Simulation summary

Nickel at the gallium position (Ni_Ga) in α-gallium oxide (R-3c, rhombohedral) was studied in DFT-HSE06 (remark: less sure for a partly filled d or f shell; the host's gap may be too narrow; this method missed its lab check), where its ε(1+/0) − E_v equals 1.38 eV, its E_c − ε(1+/0) equals 3.26 eV, its ε(0/1-) − E_v equals 1.76 eV and its E_c − ε(0/1-) equals 2.87 eV. Within r²SCAN+rVV10 with HSE06 band edges + a hydrogenic model with r²SCAN's band mass, yttrium at the cadmium position (Y_Cd) in wurtzite cadmium sulfide (P6_3mc, hexagonal) (remark: this method missed its lab check) is found to have an ε(1+/0) − E_v of 2.20 eV and an E_c − ε(1+/0) of 0.03 eV. Within DD-RSH-CAM + a hydrogenic model with r²SCAN's band mass, the potassium interstitial (K_i) in bixbyite indium oxide (Ia-3, cubic) (remark: a lower state may be missing; the host's gap may be too wide; this method missed its lab check) is found to have an ε(1+/0) − E_v of 3.65 eV and an E_c − ε(1+/0) of 0.03 eV. Within DFT-HSE06, Sn-for-Si substitution in a freestanding monolayer of MoSi2N4 (remark: such values missed their lab check) is found to have an ε(0/1-) − E_v of 1.24 eV, an E_c − ε(0/1-) of 1.04 eV and a CTL (0/-1) w.r.t. vacuum of -4.55 eV.